Calculated properties

monoclinic Rb2Se2O7(001) surface (C2/c, no. 15)
functional: r2SCAN
E_surf: 0.21 J/m^2

tetragonal titanium tin oxide (TiSn5O12) (P-421m, no. 113), (210) face
functional: r2SCAN
E_surf: 1.52 J/m^2